## amorphous ternary oxide containing indium and gallium in a mole ratio of 1 to 1, Ga atom (bonded to 4 O at 1.82 to 1.90 Å) (the higher in coupling of 2 such), defect-free, quenched sample 4
r2SCAN with semicore states results
remark: such values missed their lab check; a learned potential made the glass
NQCC C_Q for Ga-71: 26.6 MHz

## amorphous ternary oxide containing gallium and zinc in a mole ratio of 2 to 1, Ga atom (bonded to 4 O; 3.57 Å from the defect) at interstitial H (charge +1; as a hydroxyl; nearest metals Ga at 2.2 Å, Ga at 2.3 Å, Ga at 2.6 Å, Ga at 2.8 Å and Ga at 3.4 Å)
LAK on r2SCAN geometries results
remark: such values missed their lab check; a learned potential made the glass
NQCC C_Q for Ga-71: 22.6 MHz

## amorphous InGaZnO4, Ga atom (bonded to 5 O; to 6 O without the defect; 2.54 Å from the defect) at an O vacancy (charge +2; the missing O was bonded to 1 In, 2 Ga and 1 Zn; nearest metals Ga at 2.3 Å, In at 2.4 Å, Ga at 2.5 Å, Ga at 2.8 Å and Zn at 2.9 Å)
LAK on r2SCAN geometries results
remark: such values missed their lab check; a learned potential made the glass
NQCC C_Q for Ga-71: 12.9 MHz

## amorphous indium gallium zinc oxide with an atomic ratio of In:Ga:Zn = 3:2:1, Ga atom (bonded to 4 O; 3.65 Å from the defect) at an O vacancy holding two H (charge +2; as one H on metal and a hydroxyl; the missing O was bonded to 2 In, 1 Ga and 1 Zn; nearest metals Ga at 1.9 Å, Zn at 2.4 Å, In at 2.7 Å, In at 3.0 Å and In at 3.7 Å)
LAK on r2SCAN geometries results
remark: such values missed their lab check; a learned potential made the glass
NQCC C_Q for Ga-71: -15.1 MHz

## amorphous In-Ga-Zn oxide (In:Ga:Zn = 2:1:1), Ga atom (neighbours O at 1.81, 1.82 and 1.91 Å; H at 1.57 Å; nearest metal Ga at 2.85 Å; 1.57 Å from the defect) at an O vacancy holding two H (charge 0; as two H on metals; the missing O was bonded to 1 In, 1 Ga and 2 Zn; nearest metals In at 1.9 Å, Ga at 2.0 Å, Zn at 2.1 Å, Zn at 2.2 Å and Zn at 3.6 Å)
LAK on r2SCAN geometries results
remark: such values missed their lab check; a learned potential made the glass; the sign means little, as η is near 1
NQCC C_Q for Ga-71: 21.2 MHz
EFG asymmetry parameter η: 0.90

## amorphous indium gallium zinc oxide with an atomic ratio of In:Ga:Zn = 3:1:1, Ga atom (bonded to 4 O; 2.40 Å from the defect) at interstitial H (charge +1; as a hydroxyl; nearest metals Ga at 2.4 Å, Zn at 2.7 Å, Zn at 2.8 Å, Zn at 2.9 Å and Ga at 3.0 Å)
LAK on r2SCAN geometries results
remark: such values missed their lab check; a learned potential made the glass
NQCC C_Q for Ga-71: 19.2 MHz

## amorphous In-Ga oxide (In:Ga = 1:2), Ga atom (bonded to 5 O; 3.96 Å from the defect) at an O vacancy (charge 0; the missing O was bonded to 1 In and 3 Ga; nearest metals In at 1.8 Å, Ga at 1.9 Å, Ga at 2.3 Å, Ga at 2.3 Å and Ga at 3.2 Å)
r2SCAN results
remark: such values missed their lab check; a learned potential made the glass
NQCC C_Q for Ga-71: -17.0 MHz
EFG asymmetry parameter η: 0.69

## amorphous indium gallium zinc oxide with an atomic ratio of In:Ga:Zn = 2:3:1, Ga atom (bonded to 4 O at 1.81 to 1.87 Å), defect-free, quenched sample 2
HSE06 on r2SCAN geometries results
remark: such values missed their lab check; a learned potential made the glass
NQCC C_Q for Ga-71: 13.8 MHz

## amorphous ternary oxide containing indium and gallium in a mole ratio of 1 to 5, Ga atom (bonded to 5 O at 1.84 to 2.10 Å), defect-free, quenched sample 1
HSE06 on r2SCAN geometries results
remark: such values missed their lab check; a learned potential made the glass
NQCC C_Q for Ga-71: -17.7 MHz

## amorphous indium gallium zinc oxide with an atomic ratio of In:Ga:Zn = 5:1:3, Ga atom (with a share of the trapped electrons; neighbours O at 1.93, 1.95, 2.05 and 2.12 Å; nearest metal Zn at 2.66 Å; 1.61 Å from the defect) at an O vacancy (charge 0; the missing O was bonded to 1 Ga and 2 Zn; nearest metals Ga at 1.6 Å, Zn at 1.7 Å, Zn at 1.7 Å, Zn at 3.0 Å and Zn at 3.2 Å)
HSE06 on r2SCAN geometries results
remark: such values missed their lab check; a learned potential made the glass
NQCC C_Q for Ga-71: -13.3 MHz
EFG asymmetry parameter η: 0.28

## amorphous indium gallium zinc oxide with an atomic ratio of In:Ga:Zn = 4:2:3, Ga atom (bonded to 4 O; 3.78 Å from the defect) at interstitial H (charge +1; as a hydroxyl; nearest metals Zn at 2.5 Å, In at 2.6 Å, Ga at 2.6 Å, In at 3.3 Å and Ga at 3.4 Å)
HSE06 on r2SCAN geometries results
remark: such values missed their lab check; a learned potential made the glass; includes a lasting rearrangement of the glass
NQCC C_Q for Ga-71: 14.0 MHz

## Ga2O3 in the amorphous state, Ga atom (bonded to 5 O at 1.85 to 2.25 Å), defect-free, quenched sample 4
r2SCAN results
remark: such values missed their lab check; a learned potential made the glass
NQCC C_Q for Ga-71: -17.9 MHz
EFG asymmetry parameter η: 0.27

## amorphous indium gallium zinc oxide with an atomic ratio of In:Ga:Zn = 2:2:1, Ga atom (bonded to 4 O; 2.35 Å from the defect) at interstitial H (charge +1; as a hydroxyl; nearest metals Ga at 2.3 Å, Ga at 2.5 Å, Zn at 2.6 Å, In at 2.7 Å and Zn at 3.2 Å)
LAK on r2SCAN geometries results
remark: such values missed their lab check; a learned potential made the glass
NQCC C_Q for Ga-71: 9.6 MHz

## amorphous indium gallium zinc oxide with an atomic ratio of In:Ga:Zn = 1:2:1, Ga atom (bonded to 5 O at 1.89 to 2.12 Å), defect-free, quenched sample 1
HSE06 on r2SCAN geometries results
remark: such values missed their lab check; a learned potential made the glass
NQCC C_Q for Ga-71: -18.7 MHz

## amorphous In-Ga-Zn oxide (In:Ga:Zn = 3:1:2), Ga atom (bonded to 4 O at 1.82 to 1.87 Å) (the lower in coupling of 2 such), defect-free, quenched sample 5
LAK on r2SCAN geometries results
remark: such values missed their lab check; a learned potential made the glass
NQCC C_Q for Ga-71: -9.4 MHz

## amorphous indium gallium zinc oxide with an atomic ratio of In:Ga:Zn = 1:3:2, Ga atom (bonded to 4 O; 3.52 Å from the defect) at interstitial H (charge -1; as a hydroxyl; nearest metals Zn at 2.5 Å, In at 2.7 Å, Ga at 2.8 Å, In at 2.8 Å and In at 3.0 Å)
LAK on r2SCAN geometries results
remark: such values missed their lab check; a learned potential made the glass; metals trap two of the electrons, and in HSE06 such forms are almost never as stable as charge +1; includes a lasting rearrangement of the glass
NQCC C_Q for Ga-71: -11.1 MHz

## amorphous Ga-Zn oxide (Ga:Zn = 1:1), Ga atom (bonded to 5 O at 1.84 to 2.14 Å), defect-free, quenched sample 2
LAK on r2SCAN geometries results
remark: such values missed their lab check; a learned potential made the glass
NQCC C_Q for Ga-71: -13.5 MHz

## amorphous ternary oxide containing indium and gallium in a mole ratio of 3 to 1, Ga atom (bonded to 4 O at 1.82 to 1.98 Å), defect-free, quenched sample 1
r2SCAN with semicore states results
remark: such values missed their lab check; a learned potential made the glass
NQCC C_Q for Ga-71: 23.0 MHz

## amorphous ternary oxide containing gallium and zinc in a mole ratio of 5 to 1, Ga atom (bonded to 4 O; to 5 O without the defect; 2.64 Å from the defect) at an O vacancy holding two H (charge +2; as one H on metal and a hydroxyl; the missing O was bonded to 2 Ga and 2 Zn; nearest metals Ga at 1.8 Å, Zn at 2.2 Å, Ga at 2.3 Å, Zn at 2.5 Å and Ga at 3.2 Å)
HSE06 on r2SCAN geometries results
remark: such values missed their lab check; a learned potential made the glass
NQCC C_Q for Ga-71: 24.1 MHz